DFT results

tetragonal Cr2Ni9Sn (P4/mmm, #123) | r²SCAN | states at the Fermi level per eV per atom of its element (Cr 3d) 1.28 | states at the Fermi level per eV per atom of its element (Ni 3d) 0.93 | states at the Fermi level per eV per atom of its element (Sn 5s) 0.032 | states at the Fermi level per eV per atom of its element (Sn 5p) 0.19
orthorhombic EuPdTl2 (Cmcm, #63) | r²SCAN | states at the Fermi level per eV per atom of its element (Eu 5d) 0.44 | states at the Fermi level per eV per atom of its element (Eu 4f) 0.53 | states at the Fermi level per eV per atom of its element (Pd 4d) 0.19 | states at the Fermi level per eV per atom of its element (Tl 6s) 0.076 | states at the Fermi level per eV per atom of its element (Tl 6p) 0.52
hexagonal Au7Ca2Mg12 (P-6, #174) | r²SCAN | states at the Fermi level per eV per atom of its element (Ca 3d) 0.59 | states at the Fermi level per eV per atom of its element (Au 5d) 0.040
HfVCAs (P63mc) | r²SCAN | states at the Fermi level per eV per atom of its element (Hf 5d) 0.18 | states at the Fermi level per eV per atom of its element (V 3d) 0.41 | states at the Fermi level per eV per atom of its element (C 2p) 0.034 | states at the Fermi level per eV per atom of its element (As 4s) 0.009 | states at the Fermi level per eV per atom of its element (As 4p) 0.062
orthorhombic Mg9Rh2Y3 (Immm, #71) | r²SCAN | states at the Fermi level per eV per atom of its element (Y 4d) 1.46 | states at the Fermi level per eV per atom of its element (Rh 4d) 0.37
orthorhombic FeMg5Rh6 (Immm, #71) | r²SCAN | states at the Fermi level per eV per atom of its element (Fe 3d) 0.34 | states at the Fermi level per eV per atom of its element (Rh 4d) 0.58
orthorhombic MnPt3Rh (Cmcm, #63) | r²SCAN | states at the Fermi level per eV per atom of its element (Mn 3d) 0.26 | states at the Fermi level per eV per atom of its element (Rh 4d) 1.38 | states at the Fermi level per eV per atom of its element (Pt 5d) 0.78
RhPdCu3 (Cm) | r²SCAN | states at the Fermi level per eV per atom of its element (Rh 4d) 1.58 | states at the Fermi level per eV per atom of its element (Pd 4d) 0.54 | states at the Fermi level per eV per atom of its element (Cu 3d) 0.20
tetragonal Cu4Pt (I4/m, #87) | r²SCAN | states at the Fermi level per eV per atom of its element (Pt 5d) 0.30 | states at the Fermi level per eV per atom of its element (Cu 3d) 0.12
trigonal SbTe2 (P-3m1, #164) | r²SCAN+rVV10 | states at the Fermi level per eV per atom of its element (Sb 5s) 0.24 | states at the Fermi level per eV per atom of its element (Sb 5p) 0.084 | states at the Fermi level per eV per atom of its element (Te 5s) 0.010 | states at the Fermi level per eV per atom of its element (Te 5p) 0.82
Ca3La3Au4 (Amm2) | r²SCAN | states at the Fermi level per eV per atom of its element (Ca 3d) 0.49 | states at the Fermi level per eV per atom of its element (La 5d) 1.57 | states at the Fermi level per eV per atom of its element (La 4f) 0.15 | states at the Fermi level per eV per atom of its element (Au 5d) 0.060
monoclinic Ca2NiO6Ta (P21/m, #11) | r²SCAN+U | states at the Fermi level per eV per atom of its element (Ca 3d) 0.011 | states at the Fermi level per eV per atom of its element (Ni 3d) 0.36 | states at the Fermi level per eV per atom of its element (Ta 5d) 0.018 | states at the Fermi level per eV per atom of its element (O 2p) 0.21
rhombohedral C2HfNb (R-3m, #166) | r²SCAN | states at the Fermi level per eV per atom of its element (Hf 5d) 0.23 | states at the Fermi level per eV per atom of its element (Nb 4d) 0.62 | states at the Fermi level per eV per atom of its element (C 2p) 0.17
V4GaAl3 (C2/m) | r²SCAN | states at the Fermi level per eV per atom of its element (V 3d) 0.51 | states at the Fermi level per eV per atom of its element (Ga 4s) 0.025 | states at the Fermi level per eV per atom of its element (Ga 4p) 0.11 | states at the Fermi level per eV per atom of its element (Al 3p) 0.11
tetragonal Au3Ca2PdZn4 (P-4m2, #115) | r²SCAN | states at the Fermi level per eV per atom of its element (Ca 3d) 0.46 | states at the Fermi level per eV per atom of its element (Pd 4d) 0.22 | states at the Fermi level per eV per atom of its element (Au 5d) 0.064 | states at the Fermi level per eV per atom of its element (Zn 3d) 0.006
tetragonal CaCuGaGe2 (I-4m2, #119) | r²SCAN | states at the Fermi level per eV per atom of its element (Ca 3d) 0.15 | states at the Fermi level per eV per atom of its element (Cu 3d) 0.079 | states at the Fermi level per eV per atom of its element (Ga 4s) 0.11 | states at the Fermi level per eV per atom of its element (Ga 4p) 0.12 | states at the Fermi level per eV per atom of its element (Ge 4s) 0.059 | states at the Fermi level per eV per atom of its element (Ge 4p) 0.18